Task: estimate the r2SCAN result for the (001) facet of InPtY (Pnma, #62).
Answer: work function 3.4 eV

Q: What does r2SCAN give for Fe5GeSi4 (R-3m)?
A: The energy of formation is -0.1 eV/atom.